DFT results

isolated neutral V–Pd atom pair, lowest-energy state found, classical scattering from the repulsive branch, Pd incident on V at rest, as a function of laboratory energy by scalar-relativistic r2SCAN (remark: not checked against measurements) => nuclear stopping cross section at 309 eV 512 eV Å², nuclear stopping cross section at 927 eV 983 eV Å², nuclear stopping cross section at 3089 eV 1850 eV Å², nuclear stopping cross section at 9267 eV 2890 eV Å²
W(110), with half a layer of O in threefold hollows (2×1), etch step *W + *OH + HF(g) → *W-F + H2O(g) (HF turning OH into H2O; once the site has reacted with 1 HF), 1.13 nm² supercell by r2SCAN+rVV10 => ZPE(TS) − ZPE(adsorbed state) -0.03 eV, ΔZPE‡ (separated reactants → TS) 0.06 eV, zero-point energy contribution to the adsorption energy prior to reaction 0.08 eV, ZPVE correction to ΔE_rxn (separated products relative to separated reactants) -0.01 eV
gaseous ScF3, name: scandium trifluoride by ωB97X-D3(BJ) => net Hirshfeld charge on the Sc atom 0.99 e, Hirshfeld charge per F atom -0.33 e
AlClF2* → AlF2* + Cl* on the Al-terminated Al3Ta(110) surface by rev-vdW-DF2 (remark: this method puts whole depositions too far uphill) => Δ_rE for separately adsorbed species 0.69 eV
gas-phase dissociation SnH3(NHtBu) → SnH2(NHtBu) + H by B2GP-PLYP-D3(BJ)//ωB97X-D3(BJ) (remark: not checked against measurements) => bond dissociation energy (BDE) at 0 K 2.96 eV
process e⁻ + SiCl3(NCO) → SiCl3⁻ + NCO (DEA, gas phase) by CCSD(T)//ωB97X-D3(BJ) (remark: not checked against measurements) => thermochemical threshold at 0 K 2.22 eV
silver cluster containing 6 atoms, supported on copper(111), no chemical reaction with the support by GGA-PBEsol (remark: the same calculation in r2SCAN+rVV10 missed its lab check; a larger cell may hold a lower, longer shape) => energy of the heaped or upright form less the flat-lying form 0.37 eV
pristine GaN(10-10), etch step *NH + HBr(g) → Br (on 1 Ga) + *NH-H (HBr splitting its H-Br bond; once the site has reacted with 1 HBr), cell area 0.99 nm² by r2SCAN+rVV10 (remark: not checked against measurements) => adsorption energy E_ads before reaction (negative = exothermic) -0.54 eV, E(product) − E(separated reactants) -1.75 eV
clean copper (111) versus OH-terminated amorphous SiO2 (4.1 OH/nm²), initial uptake of TaCl5 after the inhibitor aniline (100 Pa; a full layer wherever it stays), precursor partial pressure 10 Pa by transition-state theory on r2SCAN+rVV10 (no better than guessing on published processes) (remark: this method missed its lab check on sticking probabilities; first steps on ideal surfaces, not a film's selectivity; one patch of a glass that a learned potential made; the slab has a lower form; this approach missed its lab check on selectivity) => lg of the substrate-to-substrate uptake rate ratio, Cu(111) divided by SiO2, T = 250 °C -26.3
α-quartz SiO2, N-Cu pair (N_O–Cu_i), charge +1, spin 1/2, about C1 symmetry, nucleus: N with 2 Si at 1.68 Å and 1 Cu at 1.82 Å, part of the defect, 1.82 Å from the atom with the most spin by r2SCAN on HSE06 geometries (remark: in a test radical the isotropic part was over 25% off the all-electron value) => isotropic ¹⁴N hfcc 13.8 MHz, dipolar hyperfine coupling T of ¹⁴N (A∥ = A_iso + 2T) 13.8 MHz
H-covered Si(001)-2×1, calculated in a cell of four dimers, reaction H* + H* → H2(g) (recombinative desorption) at the two atoms of one dimer (Si-H and Si-H), 1.18 nm² supercell by HSE06-D3(BJ)//r2SCAN+rVV10 with a ωB97M-V cluster correction (remark: not checked against measurements) => reaction energy to the separated products 2.30 eV, reaction energy with products still adsorbed 2.22 eV, desorption energy of the gaseous product 0.08 eV
first transition state of the Si-N bond-breaking wet-etch reaction between aqueous HF and SiF3-N(SiH3)2 (SiN_x cluster model), 3 further explicit waters, etchant at 1 mol/L, associative path; at this point: Si-F forms and 2 H transfers by ωB97M-V/SMD//B3LYP-D4 => WBI of the Si–N bond to the leaving group 0.82, charge of the central Si in Knizia's intrinsic atomic orbital scheme 2.03 e, IAO charge on the leaving N -1.35 e, bond order (Wiberg) of the nascent Si–F bond 0.14